When monoclinic Ru2Y5 (space group C2/c, no. 15) is calculated with r²SCAN+rVV10, the theoretical bandgap energy is 0.00 eV. We ran r²SCAN+rVV10 on triclinic AlKAs2O7 (space group P-1, no. 2) and found that its net magnetization is 0.00 μB/atom. When YHPo (space group P-6m2) (temperature: 300, bands: hse06, doping: 19) is calculated with Boltzmann transport with scattering in proportion to the density of states (r²SCAN's bands fitted to HSE06's, without spin-orbit coupling), the Seebeck coefficient α at 300 K for 10¹⁹ cm⁻³ electron doping with relaxation time τ ∝ 1/DOS is -86 μV/K and the S (p = 10¹⁹ cm⁻³, T = 300 K, 1/τ ∝ DOS) is 93 μV/K. We ran anisotropic Eliashberg theory in PBEsol on BaPdP (space group P213) and found that its anisotropic Eliashberg T_c is 0.0 K. When monoclinic VRbTeO6 (space group C2, no. 5) is calculated with r²SCAN, of the electrons alone, at long wavelengths, the refr. index is 2.122 and the birefringence Δn is 0.135. We ran r²SCAN+rVV10 on LaSeCl (space group Pnma) and found that its CBM effective mass is 0.66 m₀. When BiSeBr (space group Pnma) is calculated with r²SCAN+rVV10 with independent particles and r²SCAN+rVV10's gap, at long wavelengths, the IPA birefringence Δn(0) in the static limit is 0.256 and the static refractive index in the independent-particle approximation is 3.03. We ran time-dependent LDA on cubic cesium hexachlorogermanate (space group Fm-3m, no. 225) and found that its energy of the dominant peak in the electron energy-loss spectrum from time-dependent DFT is 22.3 eV. When orthorhombic NbRbS3 (space group Cmc2_1, no. 36) is calculated with r²SCAN+rVV10, the cell volume per atom is 25.8 Å³ per atom. We ran r²SCAN+rVV10 on hexagonal HgRb6S4 (space group P6_3mc, no. 186) and found that its hydrostatic piezoelectric coefficient d_h is 7.4 pC/N, its minimum principal piezoelectric strain coefficient for a field along the polar axis is -10.9 pC/N, its maximum shear-mode piezoelectric charge coefficient is 31.6 pC/N and its highest piezoelectric coupling k² for thickness-shear vibration is 9.7 %. When RbLiHfTe3 (space group P21/m) is calculated with r2SCAN meta-GGA, the ΔH_f is -1.16 eV per atom. We ran r2SCAN meta-GGA on rhombohedral LuLa4 (space group R-3m, no. 166) and found that its largest site-resolved magnetic moment is 0.25 μB, its magnetisation μ_0M is 0.01 T and its magnitude of the spin polarization at the Fermi level is 25 %. We ran DD-r²SCANH with spin-orbit coupling on CaFe2O4-type La2BaO4 and found that its theoretical bandgap energy is 5.43 eV. We ran a learned potential, at 300 K with vibrations, on a structure that the potential relaxed and DFT didn't on rhombohedral CoNi3O4 (space group R-3m, no. 166) and found that its volume at 300 K from a machine-learned potential including vibrational effects is 9.26 Å³ per atom. We ran GGA-PBEsol on tetragonal PbHg4Mg3 (space group P4/mmm, no. 123) and found that its cell volume per atom is 21.8 Å³ per atom. We ran linear response in PBEsol on LiBeGe (space group F-43m) and found that its λ is 0.56. We ran r²SCAN+rVV10 on rhombohedral Bi2Po2S (space group R-3m, no. 166) and found that its theoretical density is 8.73 g cm⁻³, its energy relative to the most stable decomposition products is -7 meV atom⁻¹ and its cohesive energy is 2.88 eV per atom. We ran r²SCAN+rVV10 on monoclinic BaPTe3 (space group P2_1/c, no. 14) and found that its lowest optical phonon frequency ω_opt(Γ) is 38 cm-1 and its maximum zone-center phonon frequency with LO-TO splitting is 400 cm-1. When cubic In2HoLi (space group Fm-3m, no. 225) is calculated with r2SCAN meta-GGA (remark: 4f moments left out), the net magnetization is 0.00 μB/atom. We ran r²SCAN+rVV10 on tetragonal AgTlI2 (space group I4/mcm, no. 140) and found that its effective hole mass m_h* along the direction of largest mass is 1.03 m₀, its splitting between the top two valence bands at the VBM is 0.44 eV, its closest approach in energy of the next band to the lowest conduction band in the vicinity of the CBM is 1.21 eV, its minimum energy spacing between the highest and second-highest valence bands near the band edge is 0.31 eV and its larger of the average electron and hole effective masses is 0.84 m₀. We ran r2SCAN meta-GGA on cubic cerium nitride (space group Fm-3m, no. 225) and found that its ΔH_f is -1.70 eV per atom. When it is measured, the formation enthalpy is -340.2 kJ/mol. We ran r²SCAN+rVV10 on ScOCl (space group Pmmn) and found that its theoretical bandgap energy is 4.78 eV. When Sb2TeSe2 (space group P-3m1) is calculated with r2SCAN meta-GGA, the clamped-ion dielectric permittivity ε(∞) is 22.49. When monoclinic AgLaO2 (space group P2_1/c, no. 14) is calculated with HSE06 hybrid DFT, the theoretical bandgap energy is 2.61 eV. We ran r2SCAN meta-GGA on YSe2 (space group P4/nmm) and found that its cell volume per atom is 22.9 Å³ per atom. We ran GGA-PBE on NaSiP (space group R3m) and found that its effective hole mass m_h* along the direction of largest mass is 1.87 m₀, its m*_DOS,h is 3.55 m₀, its splitting between the top two valence bands at the VBM is 2.34 eV, its minimum energy spacing between the highest and second-highest valence bands near the band edge is 1.59 eV and its N_v*K* (holes) is 19.2. When rhombohedral ZnZrB2O6 (space group R-3, no. 148) is calculated with HSE06 hybrid DFT, the theoretical min. direct gap is 5.90 eV. We ran r2SCAN meta-GGA on monoclinic Sb2O6Te (space group P2_1, no. 4) and found that its ΔH_f is -1.31 eV per atom. When cubic OsMgBa2O6 (space group Fm-3m, no. 225) is calculated with r2SCAN meta-GGA, the net magnetization is 0.20 μB/atom. When cinnabar HgTe (space group P3121) is calculated with r²SCAN+rVV10, the net magnetization is 0.00 μB/atom. We ran HSE06 hybrid DFT on hexagonal CeK2F6 (space group P-62m, no. 189) and found that its theoretical bandgap energy is 4.44 eV. We ran GGA-PBEsol on cubic GaZnLi2 (space group F-43m, no. 216) and found that its ρ(300 K) for 8 nm × 8 nm wire is 18.6 μΩ cm.